Computed values

Task: estimate the HSEsol result for NiPt7 (Fm-3m, no. 225) (under uniaxial strain of -3% in the [111] direction, other dimensions fixed).
Answer: computed band gap 0.00 eV

Task: estimate the PBEsol result for AlInGaScN4 (Pm, no. 6).
Answer: computed band gap 1.68 eV

Q: What does r2SCAN give for Mg2ZrTiO6 (R3)?
A: The computed band gap is 4.09 eV.

Task: estimate the rev-vdW-DF2 result for MnTe5F (P-1, no. 2).
Answer: computed band gap 0.00 eV

Q: What does PBEsol give for Pd6Si (P4/mmm, no. 123) (external pressure of 4 GPa)?
A: The computed band gap is 0.00 eV.

Task: estimate the sX-LDA result for HRhS2 (Pmn21) (+1.6% biaxial strain in the (010) plane) (remark: doubtful: the k-points may have missed a band edge, or a crossing of bands).
Answer: computed band gap 1.37 eV

Q: What does HSE06 give for Ga6Sr4O12S (I-43m, no. 217)?
A: The computed band gap is 3.83 eV.

Task: estimate the HSE06 result for Ir2Ru4Zr3Hf3 (P4/mmm, no. 123).
Answer: computed band gap 0.00 eV

Q: What does PBEsol give for Ce2O2S (P-3m1, no. 164) (+1% (0001) biaxial strain)?
A: The computed band gap is 0.00 eV.

Task: estimate the HSE06 result for CoMnV6 (Cmmm, no. 65) (P4/mmm atomic arrangement).
Answer: computed band gap 0.00 eV

Task: estimate the LDA (VWN) result for HoSCl (Pmmn, no. 59) (external pressure of 2 GPa).
Answer: computed band gap 0.00 eV

Task: estimate the HSE06 result for GaAl3O4 (C2, no. 5) (-2% (001) biaxial strain).
Answer: computed band gap 3.14 eV

Q: What does r2SCAN give for InI (Fm-3m) (on the lattice of InAt)?
A: The computed band gap is 1.63 eV.

Task: estimate the MS-PBEl result for C16H28AgN2O2 (C2/c) (remark: doubtful: the cells may be in different spin or electronic states, so their differences needn't come from the stated change).
Answer: computed band gap 0.00 eV

Q: What does rev-vdW-DF2 give for PF3 (phosphorus trifluoride) (Ama2, no. 40) (-1.5% (100) biaxial strain)?
A: The computed band gap is 5.65 eV.

Task: estimate the HSE06 result for Sr2CoZnO2S2 (P3m1).
Answer: computed band gap 3.15 eV

Q: What does mBEEF give for HgZnCuBSe4 (I-4, no. 82) (under uniaxial strain of +1% in the [100] direction, other dimensions fixed)?
A: The computed band gap is 0.56 eV.

Task: estimate the HSEsol result for BaAl2Hf2O8 (P-3).
Answer: computed band gap 5.65 eV

Q: What does HSE06 give for Cd2BaRb2S4 (C2/m, no. 12)?
A: The computed band gap is 2.71 eV.

Task: estimate the HSE06 result for Ti2SnSrO6 (R3, no. 146) (lattice fixed to that of SrSnHf2O6).
Answer: computed band gap 2.87 eV

Q: What does r2SCAN give for AgW (Pm-3m, no. 221) (external pressure of 6 GPa)?
A: The computed band gap is 0.00 eV.

Q: What does DD-r2SCANH give for SnTi2PbO6 (Amm2, no. 38)?
A: The computed band gap is 2.90 eV.

Q: What does LDA give for Li2GaMnSe4 (P2/m) (spins ferromagnetic)?
A: The computed band gap is 0.00 eV.

Q: What does HSE06+D3 give for SnHfS4 (C2/m, no. 12) (+1.5% (100) biaxial strain)?
A: The computed band gap is 1.00 eV.